Calculated properties

DFT-r2SCAN run on CaPdPt₂B in P4/mmm finished: interband ε2 (0.5 eV) = 40, interband ε2 (0.75 eV) = 31, interband ε2 (1 eV) = 22, interband ε2 (1.25 eV) = 17, interband ε2 (1.5 eV) = 14, interband ε2 (2 eV) = 22